Q: What does r2SCAN+rVV10 give for the short-circuited TiN(111)/Pca2_1-Hf$_{0.5}$Zr$_{0.5}$O$_2$(001)/TiN(111) heterostructure with each electrode terminated by its Ti plane (8 cation planes thick, ordered alloy, rock-salt TiN strained to fit the film, abrupt single-domain model, polarization counted from cubic fluorite, with 1/2 O added for each outermost cation at its top interface, at the bottom electrode) (remark: this method missed its lab check; includes any change in the interface's bonding)?
A: The eff. screening length is 0.042 angstrom.